DFT results

compound & space group & case & theory & remark & result \\
\hline
4H-SiC & - & N_{C}–V_{C}, hexagonal and quasi-cubic C sites, net spin 0 μB at charge +1 and 1 μB at charge 0, metastable configuration at charge +1 & DD-r2SCAN & from an extrapolated curve; such barriers missed their lab check, and real ones can be far lower & classical barrier for electron capture at charge state +1 (configuration-coordinate diagram) 0.66 eV; classical hole-capture energy barrier from the crossing of the configuration-coordinate curves, initial charge 0 1.06 eV \\
GaN & - & Ca_{Ga}–V_{Ga}, N↑ − N↓ equivalent to 2 μB at q = +2 and 1 μB at q = +1 & HSE & the same atoms are lower as another defect; such barriers missed their lab check, and real ones can be far lower & classical hole-capture energy barrier from the crossing of the configuration-coordinate curves, initial charge +1 0.03 eV; Marcus barrier height for hole trapping at the defect with charge +1 0.02 eV \\
monoclinic HfO₂ & - & W_{Hf}–Hᵢ, N↑ − N↓ equivalent to 0 μB at q = +3 and 1 μB at q = +2 & DD-r2SCAN & the pair isn't bound at some charges; from an extrapolated curve; such barriers missed their lab check, and real ones can be far lower & classical barrier for electron capture at charge state +3 (configuration-coordinate diagram) 1.84 eV \\
low quartz (SiO₂) & - & N_{O}–Hᵢ, overall spin moment 1 μB when the defect charge is -1, 0 μB when it is -2, metastable arrangement when it is -2 & HSE & one charge is never the lowest (negative U); the pair isn't bound at some charges; the carrier changes its orbital on the way; one vibration describes it poorly; such barriers missed their lab check, and real ones can be far lower & classical barrier for electron capture at charge state -1 (configuration-coordinate diagram) 0.64 eV \\
monoclinic ZrO₂ & #14 & Fe_{Zr}, N↑ − N↓ equivalent to 4 μB at q = 0 and 5 μB at q = -1 & HISS & the spin is unsure; the host also self-traps holes; such barriers missed their lab check, and real ones can be far lower & classical hole-capture energy barrier from the crossing of the configuration-coordinate curves, initial charge -1 0.00 eV; Marcus barrier height for hole trapping at the defect with charge -1 0.01 eV \\
α-Al₂O₃ & #167 & Si_{Al}, N↑ − N↓ equivalent to 0 μB at q = +1 and 1 μB at q = 0 & DD-r2SCAN & one charge is never the lowest (negative U); from an extrapolated curve; such barriers missed their lab check, and real ones can be far lower & classical barrier for electron capture at charge state +1 (configuration-coordinate diagram) 0.26 eV; non-radiative electron-capture barrier by Marcus theory, starting from charge state +1 0.21 eV \\
AlN & - & Al_{N}, N↑ − N↓ equivalent to 2 μB at q = 0 and 1 μB at q = -1 & HSE & from an extrapolated curve; such barriers missed their lab check, and real ones can be far lower & classical barrier for electron capture at charge state 0 (configuration-coordinate diagram) 0.31 eV \\